Sc2O2Se in Fddd, orthorhombic by DFT-r2SCAN -> electron density of states mass 1.2 m_e, effective density of conduction states at 300 K 3.1e+19 per cm³, distance to the next conduction band 0.35 eV, hole mass 0.88 m_e, hole density of states mass 1.0 m_e, effective density of valence states at 300 K 2.5e+19 per cm³
Ba2BiIr3O12 in C2/m, monoclinic by DFT-r2SCAN -> largest spin moment within a sphere 0.72 μB